{"compound": "I41/a NbO2(100) on P213 FeSi(110)", "method": "r2SCAN+rVV10", "work of separation [J/m²]": 1.43, "shortest distance across [Å]": 1.69, "interface dipole [eV]": -1.53}